DFT (PBEsol) run on Y₂MnRu₃Si₄ [C222] (remark: doubtful: it relaxed to a cell whose proportions differ from the given one's by over 8%) finished: ΔE_mix vs. I4/mmm YMn₂Si₂ and I4/mmm YRu₂Si₂ = 24.57 meV atom⁻¹, VRH Poisson's ratio = 0.283, polycrystalline longitudinal sound velocity = 6.263 km s⁻¹, polycrystalline transverse sound velocity = 3.445 km s⁻¹, Debye temperature ΘD from the average sound velocity = 453.2 K